Relaxed structures from a DFT study of randomly placed Rh atoms on Ta sites in Ta (Im-3m); 12.0 per 100 lattice sites

They can include metastable forms, forms that only their symmetry keeps from distorting, and reference structures, such as a clean host or a free molecule. Many lattices were held, and may come from another functional. Learned potentials proposed many of the starting structures, and made any amorphous part.

A periodic cell (24 Rh and 176 Ta atoms), relaxed in PBEsol with the lattice free:
200
Lattice="-3.2418 -6.465 -12.9595 3.2371 -12.9289 6.4803 -14.5676 -1.6184 4.8557" pbc="T T T"
Ta -4.833 -8.081 -11.338
Ta -3.209 -6.47 -9.755
Ta -6.49 -9.731 -9.732
Ta -3.228 -9.715 -9.73
Ta -6.462 -6.468 -9.733
Rh -1.633 -14.584 -8.153
Ta -1.582 -11.367 -8.103
Ta -8.141 -11.337 -8.105
Ta -4.838 -11.34 -8.121
Ta -14.609 -8.065 -8.101
Ta -11.364 -8.1 -8.099
Ta -8.124 -8.105 -8.093
Ta -4.861 -8.08 -8.092
Rh -1.642 -8.138 -8.132
Ta -4.807 -4.842 -8.12
Ta -6.488 -16.167 -6.501
Ta -3.221 -16.145 -6.521
Ta -6.479 -12.956 -6.506
Ta -3.196 -12.965 -6.524
Rh -12.955 -12.946 -6.478
Ta -9.746 -12.95 -6.5
Ta -16.197 -9.712 -6.507
Ta -12.997 -9.701 -6.475
Rh -9.739 -9.707 -6.484
Ta -6.453 -9.714 -6.489
Ta -3.187 -9.709 -6.505
Ta -12.966 -6.451 -6.483
Ta -9.728 -6.45 -6.478
Ta -6.474 -6.468 -6.485
Ta -3.197 -6.502 -6.524
Ta -8.153 -17.765 -4.875
Ta -4.887 -17.771 -4.899
Ta -1.598 -17.748 -4.899
Ta -14.582 -14.588 -4.865
Ta -11.35 -14.566 -4.872
Ta -8.142 -14.564 -4.888
Ta -4.831 -14.543 -4.899
Ta -1.561 -14.503 -4.886
Ta -14.564 -11.33 -4.852
Ta -11.35 -11.324 -4.898
Ta -8.138 -11.325 -4.897
Ta -4.824 -11.317 -4.889
Ta -1.573 -11.301 -4.879
Ta -14.598 -8.114 -4.858
Ta -11.37 -8.106 -4.851
Ta -8.114 -8.096 -4.872
Ta -4.814 -8.078 -4.874
Ta -1.56 -8.047 -4.882
Ta -4.846 -4.831 -4.853
Ta -1.623 -4.854 -4.831
Ta -8.105 -4.836 -4.85
Ta 0.009 -16.152 -3.276
Ta -6.477 -16.15 -3.28
Ta -3.2 -16.148 -3.269
Ta -9.755 -12.933 -3.254
Ta -6.489 -12.925 -3.268
Ta -3.203 -12.929 -3.285
Ta -3.191 -9.688 -3.252
Ta -6.479 -6.478 -3.25
Rh -3.206 -6.449 -3.284
Ta -9.74 -19.378 -3.237
Ta -6.501 -19.383 -3.235
Rh -9.744 -16.163 -3.242
Ta -12.984 -16.141 -3.236
Ta -12.975 -12.92 -3.224
Rh -0.002 -12.914 -3.23
Ta -12.985 -9.678 -3.225
Ta -9.739 -9.697 -3.208
Ta -6.473 -9.693 -3.246
Ta -16.156 -6.49 -3.206
Ta -12.96 -6.46 -3.246
Ta -9.742 -6.493 -3.247
Ta -6.452 -3.255 -3.243
Ta -3.218 -3.195 -3.223
Ta -11.379 -17.783 -1.658
Ta -14.555 -20.978 -1.641
Ta -14.564 -17.775 -1.646
Ta -8.135 -17.761 -1.638
Ta -4.86 -17.781 -1.629
Ta -11.354 -14.565 -1.645
Rh -14.52 -14.502 -1.606
Ta -8.109 -14.542 -1.636
Ta -4.834 -14.532 -1.616
Ta -1.582 -14.512 -1.62
Ta -14.572 -11.257 -1.632
Ta -11.374 -11.315 -1.627
Ta -8.121 -11.329 -1.621
Ta -4.811 -11.291 -1.621
Ta -1.565 -11.305 -1.614
Ta -11.361 -8.099 -1.591
Ta -8.087 -8.082 -1.594
Ta -4.816 -8.052 -1.62
Ta -1.628 -8.062 -1.645
Rh -14.579 -8.012 -1.625
Ta -4.821 -4.876 -1.625
Ta -1.646 -4.907 -1.621
Ta -14.58 -4.846 -1.614
Ta -11.333 -4.844 -1.616
Ta -8.093 -4.839 -1.61
Rh -1.623 -1.642 -1.63
Rh -12.952 -19.377 0.013
Ta -9.751 -16.165 0.017
Ta 0.016 -16.169 0.002
Ta -12.971 -16.139 -0.018
Ta -6.484 -16.141 -0.024
Ta -3.226 -16.144 0.006
Ta -12.986 -12.95 0.014
Ta -9.75 -12.925 0.021
Ta -6.479 -12.922 0.011
Ta -3.221 -12.93 -0.008
Rh 0.014 -12.902 0.024
Rh -12.914 -9.772 0.009
Ta -6.455 -9.689 0.018
Ta -3.21 -9.701 0.015
Ta 0.033 -9.675 -0.025
Ta -12.972 -6.516 -0.013
Ta -9.739 -6.482 0.003
Ta -6.475 -6.474 0.008
Rh -3.226 -6.458 0.019
Ta 0.02 -6.474 -0.002
Ta -9.713 -3.254 0.025
Ta -6.475 -3.237 -0.019
Ta -3.229 -3.223 -0.022
Ta 0.006 -3.238 -0.005
Ta -9.722 -9.687 0.059
Ta -11.356 -17.8 1.611
Ta -8.104 -17.763 1.62
Ta -8.075 -14.556 1.645
Ta -11.363 -14.525 1.624
Ta -1.609 -14.523 1.621
Ta 1.612 -14.539 1.599
Ta -14.546 -11.289 1.602
Ta -11.386 -11.27 1.645
Ta -1.608 -11.319 1.624
Ta -14.516 -8.129 1.612
Ta -11.333 -8.092 1.649
Ta -4.858 -8.077 1.639
Ta -1.596 -8.091 1.59
Ta -14.575 -4.874 1.621
Ta -4.878 -4.873 1.618
Ta -1.634 -4.862 1.6
Ta -11.338 -4.85 1.627
Ta -8.116 -1.602 1.601
Ta -4.853 -1.629 1.604
Ta -4.845 -14.541 1.658
Ta -8.112 -11.306 1.692
Ta -4.837 -11.313 1.668
Ta -8.093 -8.058 1.677
Ta -8.092 -4.865 1.654
Ta -12.981 -16.123 3.22
Rh -3.223 -12.916 3.236
Rh -13.002 -9.677 3.226
Ta 0.023 -9.692 3.242
Ta -12.96 -6.494 3.241
Ta 0.002 -6.501 3.247
Ta -12.942 -3.227 3.231
Ta -6.499 -3.234 3.232
Ta -9.757 -16.157 3.265
Rh -6.479 -16.165 3.252
Ta -12.946 -12.92 3.252
Ta -9.737 -12.932 3.259
Ta -6.484 -12.929 3.27
Ta 0.029 -12.919 3.262
Ta -9.743 -9.7 3.298
Ta -6.48 -9.69 3.276
Ta -3.23 -9.654 3.261
Rh -9.729 -6.48 3.252
Rh -6.478 -6.469 3.256
Ta -3.215 -6.47 3.25
Ta -9.711 -3.247 3.263
Ta -4.874 -14.525 4.846
Ta -1.652 -14.548 4.832
Ta -1.643 -11.321 4.833
Ta -11.313 -8.092 4.844
Rh -1.65 -8.092 4.845
Ta -11.336 -14.526 4.871
Ta -8.056 -14.523 4.879
Rh -11.278 -11.333 4.908
Ta -8.059 -11.296 4.912
Ta -4.867 -11.326 4.885
Ta 1.634 -11.301 4.851
Ta -8.141 -8.057 4.874
Ta -4.927 -8.085 4.854
Ta -11.32 -4.872 4.859
Ta -8.113 -4.897 4.864
Ta -9.722 -16.134 6.492
Ta -12.943 -12.933 6.467
Ta -9.716 -12.909 6.465
Rh -6.491 -12.922 6.496
Ta -3.248 -12.916 6.476
Ta 0.029 -12.915 6.451
Ta -12.917 -9.731 6.45
Ta -9.72 -9.714 6.508
Rh -6.492 -9.7 6.493
Ta -12.941 -6.514 6.485
Ta -11.336 -14.531 8.121
Ta -8.101 -14.527 8.115
Ta -11.305 -11.327 8.125
Ta -8.079 -11.307 8.096
Rh -9.722 -12.917 9.705

A periodic cell (24 Rh and 176 Ta atoms), relaxed in PBEsol with the lattice free:
200
Lattice="-0.0009 -6.4584 -12.964 -12.9511 -6.4588 3.2403 -6.4818 12.927 -6.4874" pbc="T T T"
Rh -8.108 4.858 -17.826
Ta -9.715 3.247 -16.261
Ta -6.509 0.032 -16.211
Ta -3.255 -0.015 -16.191
Ta -12.948 3.261 -16.221
Ta -6.508 3.285 -16.215
Ta -6.504 6.471 -16.216
Ta -17.787 -1.59 -14.578
Ta -14.564 -1.616 -14.583
Ta -11.322 -1.595 -14.566
Ta -8.098 -1.643 -14.595
Ta -4.883 -1.628 -14.591
Ta -17.817 1.627 -14.583
Ta -14.574 1.643 -14.603
Ta -11.336 1.625 -14.602
Ta -4.863 1.63 -14.589
Ta -8.106 1.658 -14.599
Ta -11.321 4.843 -14.612
Ta -8.112 4.867 -14.562
Ta -4.874 4.863 -14.585
Ta -12.958 -6.457 -12.962
Ta -3.237 -6.451 -12.956
Ta -9.677 -3.271 -12.979
Rh -16.199 -3.225 -12.952
Ta -6.496 -3.244 -12.958
Ta -12.947 0.001 -12.962
Ta -9.711 -0.025 -12.961
Ta -6.484 -0.01 -12.963
Ta -6.455 3.237 -12.984
Ta -12.964 3.264 -12.959
Rh -9.715 3.252 -12.969
Ta -9.752 6.505 -12.993
Rh -6.494 6.48 -12.966
Ta -12.922 -3.234 -12.942
Ta -3.288 -3.236 -12.918
Ta -16.202 0.022 -12.95
Ta -3.245 0.03 -12.947
Ta -16.204 3.266 -12.93
Ta -8.102 -8.071 -11.392
Ta -4.907 -8.034 -11.37
Ta -14.58 -4.818 -11.356
Ta -4.904 -4.849 -11.351
Ta -8.122 4.846 -11.355
Ta -4.88 4.848 -11.353
Ta -11.33 4.864 -11.367
Ta -8.111 8.078 -11.372
Ta -14.57 -8.063 -11.342
Ta -11.293 -8.097 -11.335
Ta -11.31 -4.87 -11.338
Ta -8.081 -4.848 -11.347
Ta -1.659 -4.831 -11.306
Ta -14.569 -1.633 -11.343
Ta -11.313 -1.621 -11.305
Ta -8.09 -1.65 -11.319
Ta -4.88 -1.637 -11.309
Ta -1.639 -1.601 -11.324
Ta -17.834 1.63 -11.337
Ta -14.571 1.613 -11.336
Ta -11.317 1.622 -11.343
Ta -8.115 1.614 -11.35
Ta -4.866 1.615 -11.332
Ta -14.544 4.883 -11.336
Ta -9.673 -6.451 -9.753
Rh -6.565 -3.225 -9.793
Ta -12.95 -12.902 -9.723
Ta -12.964 -9.677 -9.704
Rh -9.714 -9.673 -9.703
Ta -12.937 -6.44 -9.711
Ta -6.469 -6.42 -9.709
Ta -3.257 -6.448 -9.726
Ta -16.162 -3.215 -9.68
Ta -12.986 -3.231 -9.696
Rh -9.721 -3.235 -9.708
Ta -16.175 -0.02 -9.715
Ta -12.941 -0.016 -9.704
Ta -9.678 0 -9.698
Ta -6.44 -0.031 -9.701
Ta -3.217 -0.001 -9.725
Ta -16.184 3.229 -9.712
Ta -12.942 3.245 -9.695
Ta -9.728 3.244 -9.702
Ta -6.484 3.229 -9.735
Ta -12.959 6.46 -9.71
Ta -9.752 6.454 -9.74
Ta -6.505 6.466 -9.705
Ta -6.481 9.705 -9.743
Ta -3.307 -3.206 -9.645
Rh -11.362 4.824 -8.153
Ta -11.326 -8.064 -8.099
Ta -8.068 -8.025 -8.127
Rh -4.837 -4.882 -8.079
Ta -1.63 -4.859 -8.093
Rh -14.554 -4.835 -8.117
Ta -11.295 -4.835 -8.11
Ta -8.055 -4.776 -8.114
Rh -14.558 -1.635 -8.101
Ta -11.28 -1.641 -8.088
Ta -8.02 -1.603 -8.095
Rh -4.812 -1.593 -8.117
Rh -1.609 -1.626 -8.104
Ta -17.819 1.608 -8.111
Ta -14.563 1.616 -8.097
Ta -11.331 1.605 -8.098
Ta -8.104 1.626 -8.095
Ta -4.883 1.575 -8.075
Ta -4.864 4.843 -8.101
Ta -17.821 4.867 -8.119
Rh -14.562 4.878 -8.1
Ta -8.141 4.868 -8.094
Ta -11.354 8.065 -8.101
Ta -8.128 8.085 -8.104
Ta -4.864 8.089 -8.11
Ta -6.43 -3.158 -6.559
Ta -12.988 -9.679 -6.462
Ta -12.976 -6.457 -6.484
Ta -9.689 -6.427 -6.475
Ta -6.465 -6.407 -6.459
Ta -16.173 -3.251 -6.485
Ta -12.944 -3.24 -6.505
Ta -9.663 -3.215 -6.483
Ta -3.282 -3.201 -6.512
Ta -0.026 -3.203 -6.484
Ta -16.187 -0.017 -6.501
Ta -12.942 -0.001 -6.471
Ta -9.688 -0.031 -6.453
Ta -3.257 -0.037 -6.527
Rh -6.505 0.088 -6.488
Ta -16.168 3.229 -6.512
Ta -3.26 3.199 -6.488
Ta -12.929 3.257 -6.5
Ta -9.775 3.28 -6.466
Ta -6.533 3.26 -6.485
Ta -12.895 6.398 -6.511
Ta -16.156 6.471 -6.504
Rh -9.669 6.542 -6.479
Ta -6.485 6.48 -6.464
Ta -9.739 9.741 -6.508
Ta -6.501 9.719 -6.472
Ta -11.304 -8.066 -4.859
Ta -14.571 -4.854 -4.867
Ta -11.33 -4.866 -4.892
Ta -4.88 -4.802 -4.859
Ta -11.31 -1.659 -4.867
Ta -14.552 -1.624 -4.852
Rh -8.116 -1.612 -4.925
Ta -4.951 -1.587 -4.904
Ta -1.659 -1.608 -4.893
Ta -14.557 1.616 -4.87
Ta -11.3 1.581 -4.86
Ta -8.073 1.612 -4.869
Ta -4.899 1.609 -4.851
Ta -17.808 4.88 -4.877
Ta -14.547 4.866 -4.879
Ta -8.14 4.853 -4.873
Ta -14.576 8.104 -4.903
Ta -11.332 8.089 -4.889
Ta -8.119 8.069 -4.873
Ta -4.855 8.105 -4.858
Ta -8.071 -4.745 -4.805
Rh -11.358 4.823 -4.824
Ta -4.895 4.837 -4.85
Ta -12.929 -6.435 -3.256
Rh -9.749 -3.295 -3.305
Ta -12.92 -3.228 -3.252
Ta -3.252 -3.235 -3.261
Ta -6.541 -0.074 -3.288
Ta -3.304 -0.002 -3.259
Ta -16.184 3.232 -3.274
Ta -12.933 3.24 -3.264
Ta -9.728 3.213 -3.258
Ta -16.181 6.476 -3.262
Ta -12.949 6.476 -3.269
Ta -9.684 -6.453 -3.228
Rh -6.403 -3.253 -3.213
Ta -9.696 -0.076 -3.24
Ta -16.178 -0.002 -3.242
Ta -12.919 -0.02 -3.231
Rh -6.5 3.209 -3.245
Ta -3.237 3.215 -3.244
Ta -9.735 6.456 -3.249
Ta -8.168 -1.744 -1.696
Ta -14.553 -4.833 -1.624
Ta -11.237 -4.77 -1.617
Ta -8.087 -4.814 -1.637
Ta -14.589 -1.632 -1.606
Rh -11.392 -1.56 -1.603
Ta -4.919 -1.598 -1.623
Ta -1.652 -1.612 -1.639
Ta -8.09 1.521 -1.636
Ta -14.572 1.623 -1.623
Ta -11.307 1.614 -1.615
Ta -4.9 1.616 -1.64
Ta -1.63 1.617 -1.611
Ta -12.938 -6.436 -0.014
Ta -6.49 -3.254 -0.034
Ta -12.905 -3.212 -0.005
Ta -9.741 -0.06 -0.033
Rh -6.498 -0.02 -0.029
Rh -9.657 -3.26 0.067
Ta -11.308 -4.818 1.627

A periodic cell (24 Rh and 176 Ta atoms), relaxed in PBEsol with the lattice free:
200
Lattice="-0.0078 -6.466 12.9581 0.0005 -12.962 -6.4938 16.1781 0.0034 -0.008" pbc="T T T"
Rh 3.269 -12.972 -6.444
Ta 1.601 -11.373 -4.919
Ta 4.821 -11.352 -4.895
Rh 8.098 -11.329 -4.901
Ta 11.364 -11.312 -4.908
Ta 14.604 -11.316 -4.948
Ta 3.237 -12.97 -3.258
Ta 6.496 -12.956 -3.272
Rh 0.002 -12.948 -3.293
Ta 12.936 -12.929 -3.278
Ta 3.226 -9.739 -3.326
Ta 6.481 -9.733 -3.267
Ta 9.713 -9.722 -3.305
Ta 12.949 -9.724 -3.26
Ta 16.162 -9.701 -3.325
Ta 9.724 -6.512 -3.255
Ta 9.699 -12.943 -3.243
Ta 1.597 -11.35 -1.667
Ta 1.606 -8.104 -1.698
Ta 4.847 -8.101 -1.653
Ta 14.573 -8.103 -1.674
Ta 1.659 -4.832 -1.675
Ta 14.593 -4.838 -1.661
Ta 4.853 -14.585 -1.622
Ta 8.097 -14.585 -1.641
Ta 11.336 -14.58 -1.593
Ta 14.557 -14.561 -1.621
Ta 1.586 -14.547 -1.639
Ta 4.842 -11.347 -1.648
Ta 8.099 -11.341 -1.597
Ta 11.333 -11.337 -1.623
Ta 14.571 -11.338 -1.645
Ta 8.108 -8.116 -1.632
Ta 11.343 -8.093 -1.643
Ta 4.843 -4.867 -1.641
Ta 8.096 -4.861 -1.643
Ta 11.348 -4.847 -1.649
Ta 6.486 -16.184 0.019
Ta 9.722 -16.218 0.049
Rh 12.967 -16.16 -0.034
Ta 3.22 -12.963 0.005
Ta 6.472 -12.965 0.009
Ta 9.712 -12.998 0.028
Ta 16.152 -12.956 0.037
Ta 12.934 -12.938 -0.019
Ta 3.212 -9.721 0.007
Ta 6.473 -9.743 -0.001
Ta 9.737 -9.733 0.024
Ta 12.956 -9.686 0.029
Ta 16.164 -9.711 -0.011
Ta 0 -6.477 -0.018
Ta 3.217 -6.472 -0.027
Ta 6.48 -6.491 0
Ta 9.75 -6.475 0.036
Ta 12.975 -6.493 0.002
Ta 3.193 -3.223 -0.045
Ta 6.448 -3.212 -0.019
Ta 9.715 -3.201 -0.016
Ta 12.969 -3.231 -0.019
Ta 16.174 -3.218 -0.026
Ta 1.579 -14.576 1.631
Ta 4.862 -14.605 1.633
Rh 8.137 -14.581 1.571
Ta 11.358 -14.59 1.646
Ta 14.533 -14.583 1.638
Ta 4.835 -11.366 1.649
Ta 14.551 -11.368 1.628
Ta 1.6 -11.333 1.62
Ta 1.616 -8.102 1.621
Ta 4.853 -8.112 1.637
Rh 14.6 -8.128 1.565
Ta 4.848 -4.854 1.615
Ta 8.104 -4.878 1.638
Ta 14.54 -4.866 1.63
Ta 1.6 -4.845 1.599
Ta 11.338 -4.839 1.635
Ta 1.611 -1.596 1.608
Ta 4.817 -1.603 1.599
Ta 8.087 -1.623 1.598
Ta 11.343 -1.588 1.613
Ta 14.597 -1.578 1.609
Ta 8.099 -11.361 1.675
Ta 11.346 -11.342 1.651
Ta 8.106 -8.093 1.667
Ta 11.369 -8.052 1.674
Rh 16.156 -16.198 3.121
Rh 6.397 -16.279 3.233
Ta 3.188 -16.202 3.248
Ta 9.677 -16.138 3.221
Ta 12.967 -16.128 3.249
Ta 3.214 -12.978 3.248
Rh 12.884 -12.901 3.189
Ta 12.969 -9.622 3.224
Ta 16.17 -6.525 3.213
Ta 16.151 -3.257 3.219
Ta 3.211 -3.234 3.244
Ta 6.477 -3.226 3.242
Ta 12.959 -3.196 3.238
Ta 6.497 -13.039 3.251
Ta 9.661 -13.003 3.268
Ta 16.124 -12.98 3.285
Ta 6.464 -9.753 3.277
Ta 3.192 -9.724 3.273
Ta 9.746 -9.738 3.281
Ta 16.162 -9.716 3.259
Ta 3.213 -6.484 3.254
Ta 6.457 -6.489 3.285
Ta 9.743 -6.5 3.293
Rh 12.958 -6.374 3.251
Ta 9.741 -3.235 3.277
Ta 8.071 -17.774 4.81
Ta 11.304 -17.751 4.797
Ta 14.555 -17.719 4.785
Ta 1.589 -14.573 4.818
Ta 4.846 -14.608 4.823
Ta 11.356 -14.575 4.819
Ta 11.347 -11.367 4.843
Rh 1.574 -11.316 4.785
Ta 14.547 -11.319 4.824
Ta 14.53 -8.045 4.802
Rh 1.608 -17.753 4.853
Ta 4.814 -17.825 4.864
Rh 8.083 -14.594 4.863
Rh 14.612 -14.5 4.874
Ta 4.813 -11.398 4.882
Ta 8.126 -11.375 4.881
Rh 1.592 -8.093 4.879
Ta 4.817 -8.133 4.885
Ta 8.084 -8.1 4.896
Rh 11.301 -8.111 4.912
Ta 4.837 -4.873 4.893
Ta 8.135 -4.857 4.935
Ta 1.58 -4.838 4.877
Ta 11.38 -4.849 4.862
Ta 14.555 -4.838 4.856
Ta 16.16 -16.138 6.349
Ta 6.479 -19.387 6.45
Ta 12.952 -19.398 6.423
Ta 3.209 -16.206 6.402
Ta 9.667 -16.192 6.409
Ta 6.501 -12.991 6.433
Ta 13.005 -12.978 6.383
Ta 12.96 -9.692 6.419
Ta 9.711 -19.379 6.472
Ta 6.455 -16.199 6.462
Rh 12.891 -16.205 6.47
Rh 3.301 -13.037 6.463
Ta 0.119 -12.868 6.459
Rh 9.774 -12.929 6.473
Ta 3.126 -9.794 6.477
Ta 6.414 -9.769 6.499
Ta 0.017 -9.706 6.451
Ta 9.722 -9.662 6.473
Ta 3.187 -6.524 6.512
Ta 6.473 -6.474 6.532
Ta 12.904 -6.463 6.456
Ta 16.129 -6.462 6.469
Ta 9.75 -6.439 6.528
Ta 3.234 -3.257 6.525
Ta -0.004 -3.231 6.476
Ta 1.602 -14.579 8.006
Ta 4.852 -14.578 8.038
Ta 8.112 -14.555 8.036
Ta 11.327 -14.576 8.019
Ta 14.551 -14.571 7.999
Ta 11.318 -11.341 8.034
Ta 14.56 -11.337 8.028
Rh 1.535 -11.326 8.113
Ta 4.77 -11.346 8.086
Ta 8.098 -11.335 8.071
Ta 1.633 -8.135 8.142
Ta 4.808 -8.113 8.116
Ta 8.079 -8.089 8.115
Ta 14.553 -8.051 8.063
Ta 11.315 -8.047 8.112
Ta 4.826 -4.877 8.148
Rh 11.314 -4.816 8.094
Ta 14.512 -4.784 8.078
Ta 1.569 -4.862 8.151
Ta 8.078 -4.845 8.157
Ta 12.956 -12.956 9.649
Ta 6.451 -12.958 9.655
Ta 3.189 -12.925 9.653
Ta 16.168 -12.928 9.656
Ta 0.056 -9.699 9.689
Rh 3.329 -9.711 9.703
Ta 6.476 -9.72 9.713
Ta 9.717 -9.717 9.683
Ta 12.938 -9.664 9.673
Ta 0.005 -6.456 9.73
Rh 9.659 -6.46 9.747
Ta 12.935 -6.383 9.678
Ta 3.131 -6.491 9.799
Ta 6.4 -6.485 9.75
Rh 1.519 -8.131 11.341
Ta 4.768 -8.092 11.329
Ta 8.081 -8.044 11.326
Ta 11.321 -8.042 11.317
Ta 14.557 -8.04 11.318
Ta 0.058 -6.435 12.858
